Simulation summary

Si(100)-(2×1), with one OH and one H on each dimer, and every OH on the same side of the row, band of the Si-O stretch of OH bonded to Hf and Si (one mode per cell) at the reacting site after the step O-H* + HfCl4 → O-HfCl3* + HCl, 1.2 nm² cell; DFT (PBEsol) (remark: the product may have lower forms); mean length of the stretching bonds 1.731 Å
α-cristobalite SiO2(101) surface with 4.9 single silanol groups per nm², band of the Si-O stretch of O bonded to Mo and Si (mixed with the Mo-O stretch of O bonded to Mo and Si; motion of the slab's own bonds; one mode per cell) at the reacting site after the step O-H* + MoOCl4 → O-MoOCl3* + HCl, simulation cell of 1.6 nm²; DFT (PBEsol) (remark: the product may have lower forms); mean length of the stretching bonds 1.668 Å